When ordered ZnS0.6Se0.4 (010) in Imm2, orthorhombic (9.7 Å film) is calculated with sX-LDA, the theoretical band gap is 2.83 eV.
When CSi2Ge in Pmn21, orthorhombic is calculated with BEEF-vdW, the density of states within about 0.4 eV of the Fermi level is 0.082 states/eV per atom and the energy of mixing from CSi3 and CGe3 in the Pmmn structure is 20.77 meV/atom.
When Fe5Ir7 in Cmmm is calculated with HSEsol (remark: not the ground state), the theoretical band gap is 0.00 eV.
We ran PBEsol+DMFT on a thin film exposing the (100) face of CuRh2W (about 8 Å thick ({110} on the underlying tetragonal axes), with Ni for the outermost Cu) and found that its largest lasting moment of a d shell in the paramagnet is 0.209 μB, its largest instantaneous moment of a d shell is 1.246 μB and its mass enhancement of the quasiparticles is 1.183.
When a sheet of Mg2Al2S3Te2 in P-3m1 (1 layer) is calculated with r2SCAN+rVV10, the electron affinity is 2.69 eV.
We ran DFT-r2SCAN on a nickel-for-gallium substitution in MAX-phase GaV2C (1 in 8) and found that its lattice constant a is 2.908 Å, its lattice constant c is 12.78 Å, its mean distance from the doped site to its 12 nearest neighbours is 2.790 Å and its change in volume per atom is -0.693 %.
We ran DFT-PBEsol on Hf4SiN3 in P63/mmc, hexagonal and found that its density of states within about 0.4 eV of the Fermi level is 0.362 states/eV per atom.
When MgCdI4 in P2/m is calculated with TASK, the mean electron effective mass is 0.48 electron masses.
When YLa4Se5 (001) in I4/m, tetragonal (9.0 Å film) is calculated with DFT (LDA) (remark: doubtful), the density of states within about 0.2 eV of the Fermi level is 0.473 states/eV per atom.
We ran DFT-HSE06 on In2AuNiPd (11-20) in P3m1, trigonal (8.7 Å film) (remark: doubtful: it includes the strain energy of another functional's geometry) and found that its surface energy is 1.01 J/m².
We ran r2SCAN+D3(BJ)-ATM+SOC on RhLaGe (110) in I41md, tetragonal (12.2 Å film) and found that its density of states within about 0.2 eV of the Fermi level is 0.642 states/eV per atom.
We ran DFT-PBEsol on a vanadium-for-iron substitution in L10 FeNi in P4/mmm, tetragonal (1 in 16) (remark: doubtful) and found that its substitution energy is -0.54 eV.